Simulation summary

Hg4SeTe2S in Pm | DFT (PBEsol) | maximum zone-centre vibrational frequency of the computational cell: 236.6 cm⁻¹ | mixing enthalpy with respect to Pmm2 Hg₄SeTe₃ and Pmm2 Hg₄SeS₃: 8.838 meV per atom